compound	case	functional	remark	segregation energy relative to a substitutional site in bulk Ir (negative = favorable segregation) [eV]
Cu solute atom at the [001] symmetric tilt Σ5 (310) grain boundary in face-centred cubic Ir	replacing iridium 1.8 Å from the grain-boundary plane, one solute atom for every 0.94 nm²	r2SCAN	this method missed its lab check	-0.15